Calculated properties

Ga$_{3}$N$_{2}$P (100) [C2], 5.1 Å thick film by r²SCAN => surface energy σ 1.15 J/m²
KAuC$_{2}$ (110) [P4/mmm], 6.0 Å thick film by HSE12 => calculated E$_{g}$ 3.63 eV
ordered InAs$_{0.2}$Sb$_{0.8}$ [Cm], neutral hydrogen in an interstitial position (H$_{\mathrm{i}}$), relative to the pure elements, supercell of 30 atoms by r²SCAN (remark: doubtful) => E$_{f}$ 1.06 eV
V$_{2}$MoTe$_{6}$ [C2/m] by r²SCAN+D3(BJ) => a-axis length 17.18 angstrom, b 3.550 angstrom, unit cell dimension c 7.982 angstrom, density 7.098 g/cc, average nearest-neighbor distance 2.622 angstrom, interaxial angle β in the conventional cell 112.2 degrees
TaNb$_{5}$Mo$_{6}$ (001) [Immm], 13.5 Å thick film by vdW-DF3-opt1 => near-Fermi-level density of states (DOS, window half-width ≈ 0.2 eV) 0.879 states/eV per atom
IrAlF6 [R-3], neutral Ir vacancy, 32-atom cell by PBEsol => total spin moment m$_{s}$ of the cell 3 Bohr magnetons, maximum local spin moment 0.493 Bohr magnetons
Ca$_{2}$Ni$_{2}$Ge (100) [C2/c], 8.9 Å thick film by HSE06 (remark: doubtful: it includes the strain energy of another functional's geometry) => surface energy σ 0.89 J/m²
In$_{5}$GaNAs$_{5}$ [P1], neutral arsenic vacancy (VAs) (site 4 of 5), 24 atoms per supercell by HSE06 (remark: doubtful) => total spin moment m$_{s}$ of the cell 0.000 Bohr magnetons, maximum local spin moment 0.000 Bohr magnetons
Ti$_{2}$Al$_{5}$ (100) [C2/m], 17.0 Å thick film by r²SCAN => surface energy σ 1.98 J/m²
Rh2Co5 [R-3m] by SevenNet-l3i5 (machine-learned potential) => E$_{f}$ 0.06 eV per atom
AgBGeO$_{4}$ (100) [I$\bar{4}$], 4.9 Å thick film by HSE06 => calculated E$_{g}$^dir 4.298 eV
GeBiTe$_{3}$ [P$\bar{3}$1m], isolated sheet, 4 monolayers by HSE06+D3(BJ) => E$_{vac}$ − E$_{VBM}$ 5.26 eV